Computed values

crystal; case; method; remark; minimum Mo-N distance from the solute [Å]; minimum Mo-Si distance from the solute [Å]; Mo solute charge from Bader analysis [e]; V_Voronoi of the Mo solute [Å3]
Mo-for-Co substitution at the coincidence-site-lattice interface of CoSi2(111) (Si-terminated) and TaN(0001) (WC-type, N-terminated); most stable solute position, Γ = 1/0.86 atoms/nm², 7:12 interface supercell, twisted by 10.9°, TaN lattice strained -2.2% and -2.2%; DFT-r2SCAN; "an idealized interface, with no sites tried inside the TaN; a lower structure may exist; the clean interface may be only metastable"; 2.07; 2.45; 0.82; 11.5